DFT results

formula & symmetry & case & method & result \\
\hline
monoclinic Sr2PtPd3As4 & Cm & - & DFT-PBE & shortest distance from Pt to its first shell of neighbours 2.521 Å; longest distance from Pt to its first shell of neighbours 2.651 Å \\
trigonal CoRu2Si6 & P-3m1 & - & DFT-PBEsol & density 5.666 g/cm³; mean distance to the nearest neighbour 2.343 Å; lattice constant a 3.738 Å; lattice constant c 10.41 Å; mean distance from the Ru site to its 8 nearest neighbours 2.457 Å \\
monoclinic MgZn2O3 & Cm & -2% [010] uniaxial strain & DFT-PBE & longest distance from Zn to its first shell of neighbours 2.017 Å; mean transverse strain 0.682 % \\
tetragonal CsPbI3 & I4/mcm & +2.4% [100] uniaxial strain & PBE+D3 & mean electron effective mass 0.18 m_e \\